Calculated properties

Compound & System & Functional & Remark & Result \\
\hline
OH-terminated amorphous HfO$_{2}$ (6.7 OH nm⁻²) & reaction O-H* + MoOCl4 → O-MoOCl3* + HCl, 1.19 nm² supercell & rev-vdW-DF2//r2SCAN+rVV10 & not checked against measurements; one patch of a glass that a learned potential made & reaction energy (from the separated reactants to the separated products) -1.25 eV \\
OH-terminated amorphous SiO$_{2}$ (4.1 OH nm⁻²) & reaction O-H* + Ru(tmm)(CO)3 → O-Ru(CO)3(tmm·H)* (Ru(tmm)(CO)3 = tricarbonyl(trimethylenemethane)ruthenium) at a full inhibitor layer of (dimethylamino)dimethyl(3,3,3-trifluoropropyl)silane (bound by SiMe2(C2H4CF3)(NMe2) + H* → SiC5H10F3* + C2H7N; 2.1 per nm²), 1.45 nm² supercell & r2SCAN+rVV10 & not checked against measurements; one patch of a glass that a learned potential made; the slab has a lower form & reaction energy (from the separated reactants to the adsorbed products) 0.04 eV \\
bare Ru(0001) & reaction [C4H10O3Si]H* + HfCp(NMe2)3 → [C4H10O3Si]Hf(C5H5)(NMe2)2* + HNMe2 (HfCp(NMe2)3 = (cyclopentadienyl)tris(dimethylamido)hafnium) at a full inhibitor layer of butyltrihydroxysilane (bound by Si(nBu)(OH)3 → SiC4H11O3* + ½ H2; 5.1 per nm²), less one molecule per cell,, 1.57 nm² cell & optB88-vdW//r2SCAN+rVV10 & not checked against measurements; a product has no bond to the surface, and might desorb; the reference layer relaxed to a lower form & reaction energy (from the separated reactants to the adsorbed products) -0.23 eV \\
clean (100) surface of TiN & reaction [C3H3N2]* + Ru(tmm)(CO)3 → [C3H3N2]Ru(tmm)(CO)2* + CO (Ru(tmm)(CO)3 = tricarbonyl(trimethylenemethane)ruthenium) at a full inhibitor layer of imidazole (bound by imidazole → C3H3N2* + ½ H2; 3.9 per nm²), 1.78 nm² supercell & optB88-vdW//r2SCAN+rVV10 & not checked against measurements; other bonds change too & reaction energy (from the separated reactants to the adsorbed products) -0.09 eV; reaction energy (from the separated reactants to the separated products) -0.05 eV \\
W(110) (clean surface) & reaction [C6H6N]* + Si(OH)(OtBu)3 → OH* + [C6H6N]Si(OtBu)3* (Si(OH)(OtBu)3 = tris(tert-butoxy)(hydroxy)silane) at a full inhibitor layer of aniline (bound by aniline → C6H6N* + ½ H2; 2.7 per nm²), 1.48 nm² supercell & optB88-vdW//r2SCAN+rVV10 & not checked against measurements & reaction energy (from the separated reactants to the adsorbed products) -0.80 eV \\
H-terminated Si(110) (one H per top-layer Si atom) & reaction Si-H* + Ru(tmm)(CO)3 → Si-Ru(CO)3(tmm·H)* (Ru(tmm)(CO)3 = tricarbonyl(trimethylenemethane)ruthenium), 1.25 nm² supercell & HSE06-D3(BJ)//r2SCAN+rVV10 & not checked against measurements & reaction energy (from the separated reactants to the adsorbed products) 0.08 eV \\
bare Cu(111) & reaction Si(NCO)4 → Si(NCO)3* + NCO* at a full inhibitor layer of aniline (bound by aniline → C6H6N* + ½ H2; 5.4 per nm²), less one molecule per cell,, 1.48 nm² cell & optB88-vdW//r2SCAN+rVV10 & not checked against measurements; a surface atom is drawn up, over an unknown barrier & reaction energy (from the separated reactants to the adsorbed products) 1.35 eV \\
amorphous WO$_{3}$ with 4.1 × 10¹⁴ OH/cm² (model of W native oxide) & reaction O-H* + HfCl4 → O-HfCl3* + HCl at a full inhibitor layer of trimethoxy(propyl)silane (bound by Si(nPr)(OMe)3 + H* → SiC5H13O2* + CH4O; 2.0 per nm²), 1.46 nm² supercell & optB88-vdW//r2SCAN+rVV10 & not checked against measurements; one patch of a glass that a learned potential made & reaction energy (from the separated reactants to the adsorbed products) -0.48 eV; reaction energy (from the separated reactants to the separated products) -0.17 eV \\